Simulation summary

When tricarbonyl(trimethylenemethane)ruthenium adsorbed on a full inhibitor layer of bis(dimethylamino)dimethylsilane (bound by SiMe2(NMe2)2 → SiC4H12N* + C2H6N*; 1.1 per nm²) on clean TiN(100) (1.78 nm² cell) is calculated with r²SCAN+rVV10 (remark: not checked against measurements; its electronic state is in doubt), the molecular adsorption energy (negative if bound) is -0.77 eV.
When MoO2Br2 adsorbed on a full inhibitor layer of acetic acid (bound by AcOH + NH2* → C2H3O2* + NH3; 4.3 per nm²), less one molecule per cell, on amorphous Si3N4 with surface densities of 4.3 NH2 and 4.3 NH per nm² (1.16 nm² cell) is calculated with optB88-vdW//r²SCAN+rVV10 (remark: not checked against measurements; one patch of a glass that a learned potential made; the slab has a lower form), the molecular adsorption energy (negative if bound) is -1.30 eV.
We ran ωB97M-V//r²SCAN+rVV10 on aniline adsorbed on α-cristobalite SiO2(101) with 4.9 single silanols per nm² (1.63 nm² cell) (remark: not checked against measurements) and found that its molecular adsorption energy (negative if bound) is -0.86 eV.
When bis(cyclopentadienyl)ruthenium adsorbed on Ru(0001) with O adatoms occupying 25% of the hcp hollow sites in a (2×2) array (1.01 nm² cell) is calculated with optB88-vdW//r²SCAN+rVV10 (remark: not checked against measurements), the molecular adsorption energy (negative if bound) is -0.97 eV.
We ran optB88-vdW//r²SCAN+rVV10 on tetrakis(tert-butoxo)hafnium adsorbed on a-Ta2O5 with a surface OH coverage of 4.7 per nm² (1.27 nm² cell) (remark: not checked against measurements; crowded by its periodic images; one patch of a glass that a learned potential made; the slab has a lower form) and found that its molecular adsorption energy (negative if bound) is -2.67 eV.
When acetylacetone (enol) adsorbed on bare Co(0001) (0.84 nm² cell) is calculated with optB88-vdW//r²SCAN+rVV10 (remark: not checked against measurements), the molecular adsorption energy (negative if bound) is -1.00 eV.
When SiH4 adsorbed on clean p(2×2)-reconstructed Si(100) surface with asymmetric dimers (1.18 nm² cell) is calculated with HSE06-D3(BJ)//r²SCAN+rVV10 (remark: not checked against measurements), the molecular adsorption energy (negative if bound) is -0.57 eV.
When tetrakis(dimethylamido)hafnium adsorbed on a full inhibitor layer of acetic acid (bound by AcOH + OH* → C2H3O2* + H2O; 5.4 per nm²) on a-Al2O3 with a surface OH coverage of 7.2 per nm² (1.11 nm² cell) is calculated with rev-vdW-DF2//r²SCAN+rVV10 (remark: not checked against measurements; one patch of a glass that a learned potential made; the reference layer relaxed to a lower form; the slab has a lower form), the molecular adsorption energy (negative if bound) is -0.82 eV.
When triethylaluminium adsorbed on a full inhibitor layer of butanethiol (bound by BuSH → C4H9S* + ½ H2; 5.9 per nm²) on bare Mo(110) (1.54 nm² cell) is calculated with r²SCAN+rVV10 (remark: not checked against measurements), the molecular adsorption energy (negative if bound) is -0.56 eV.
We ran rev-vdW-DF2//r²SCAN+rVV10 on (cyclopentadienyl)tris(dimethylamido)hafnium adsorbed on a full inhibitor layer of butanoic acid (bound by nPrCOOH → C4H7O* + O* + ½ H2; 4.0 per nm²) on W (110), bare (1.48 nm² cell) (remark: not checked against measurements) and found that its molecular adsorption energy (negative if bound) is -0.88 eV.
We ran r²SCAN+rVV10 on butyl(dimethylamino)dimethylsilane adsorbed on Cu (111), bare (1.48 nm² cell) and found that its molecular adsorption energy (negative if bound) is -1.31 eV.
We ran rev-vdW-DF2//r²SCAN+rVV10 on MoO2Cl2 adsorbed on a full inhibitor layer of (dimethylamino)trimethylsilane (bound by SiMe3(NMe2) + H* → SiC3H9* + C2H7N; 2.7 per nm²) on a-WO3 with 4.1 OH/nm² (W native oxide model) (1.46 nm² cell) (remark: not checked against measurements; one patch of a glass that a learned potential made) and found that its molecular adsorption energy (negative if bound) is -0.34 eV.